According to r²SCAN+D3(BJ)-ATM, neutral antisite tungsten on the vanadium sublattice in O<sub>12</sub>V<sub>6</sub>W (R-3) (38 atoms per supercell) (remark: doubtful: the average over energy may be far from the value at the Fermi level itself, and can even change the other way) has a near-Fermi-level density of states (DOS, window half-width ≈ 0.4 eV) of 0.220 states/eV per atom and a spin polarisation near the Fermi level of 69.97 %.
According to HISS, a neutral zirconium vacancy defect (site 2 of 3) in P<sub>2</sub>Se<sub>4</sub>Zr<sub>5</sub> (C2/m) (33 atoms per supercell) has a near-Fermi-level density of states (DOS, window half-width ≈ 0.4 eV) of 0.289 states/eV per atom.
At the r2SCAN level, P substituting for B in Sr2Pt6BSb (R-3m) (1 in 4) shows a near-Fermi-level density of states (DOS, window half-width ≈ 0.4 eV) of 0.394 states/eV per atom.
At the PBEsol level, palladium on the cobalt site in full-Heusler Co<sub>2</sub>MnSi (1 out of 16) shows a near-Fermi-level density of states (DOS, window half-width ≈ 0.4 eV) of 0.410 states/eV per atom, a spin polarisation near the Fermi level of 38.11 %, a total spin magnetic moment of the cell of 40.99 Bohr magnetons and a maximum site-projected spin moment of 3.029 Bohr magnetons.
At the r2SCAN level, a neutral Pd vacancy (next to 8 Pd and 4 Y) in CaYPd6 (P4/mmm) (32-atom cell) shows a near-Fermi-level density of states (DOS, window half-width ≈ 0.4 eV) of 0.596 states/eV per atom.
According to PBEsol, lithium on the gallium site in Ca<sub>3</sub>GaMg<sub>2</sub> (C2/m) (1 out of 6) has a near-Fermi-level density of states (DOS, window half-width ≈ 0.4 eV) of 0.723 states/eV per atom.
At the r²SCAN+D3(BJ) level, N<sub>6</sub>ScY<sub>2</sub>Zr<sub>3</sub> (C2/m) shows a near-Fermi-level density of states (DOS, window half-width ≈ 0.4 eV) of 0.221 states/eV per atom.
According to mBEEF, neutral antisite zirconium on the scandium sublattice (9-fold site) in AsBiSc<sub>2</sub>Zr<sub>2</sub> (I4mm) (30 atoms per supercell) has a near-Fermi-level density of states (DOS, window half-width ≈ 0.4 eV) of 0.802 states/eV per atom.
At the HSE06 level, CoGeNi<sub>6</sub> (Amm2) (distant pair) (remark: doubtful: the run may have ended in a false, metastable or unconverged electronic or spin state) shows a near-Fermi-level density of states (DOS, window half-width ≈ 0.4 eV) of 0.272 states/eV per atom, a spin polarisation near the Fermi level of -22.42 % and a total spin magnetic moment of the cell of 12.35 Bohr magnetons.
At the LDA level, a neutral selenium vacancy defect (site 3 of 4) in Se<sub>8</sub>TaW<sub>3</sub> (Pmm2) (24 atoms per supercell) shows a near-Fermi-level density of states (DOS, window half-width ≈ 0.4 eV) of 0.192 states/eV per atom.
According to r2SCAN, zinc on the gallium site in GaGeLaRh<sub>2</sub> (I4mm) (1 out of 5) has a near-Fermi-level density of states (DOS, window half-width ≈ 0.4 eV) of 0.480 states/eV per atom.
According to HSE06, a neutral Sn-on-Si antisite (site 4 of 5) in SnSi5C3Ge3 (Pmm2) (48-atom cell) has a near-Fermi-level density of states (DOS, window half-width ≈ 0.4 eV) of 0.050 states/eV per atom.